Simulation summary

[PBEsol] Ba2TiZrO6 (P4/mmm): arithmetic mean of the Voigt and Reuss shear moduli = 105.4 GPa, Young's modulus (Voigt–Reuss–Hill average) = 261.7 GPa, single-crystal elastic constant C11 = 320.5 GPa, single-crystal elastic constant C12 = 91.90 GPa, single-crystal elastic constant C13 = 92.56 GPa
[PBEsol] Cs2AgInF6 (Fm-3m), constrained to the Cs2NaInF6 lattice: arithmetic mean of the Voigt and Reuss shear moduli = 16.48 GPa, Young's modulus (Voigt–Reuss–Hill average) = 45.38 GPa, single-crystal elastic constant C11 = 93.52 GPa, single-crystal elastic constant C12 = 45.38 GPa, single-crystal elastic constant C44 = 12.73 GPa